We ran PET-MAD-S 1.6 (machine-learned potential) on GeSi6C (space group Amm2) (+1.5% uniaxial strain along [001], other dimensions held) and found that its strain-induced change in total energy is 2.100 meV atom⁻¹ and its axial stress under uniaxial loading (tensile positive) is 2.512 GPa.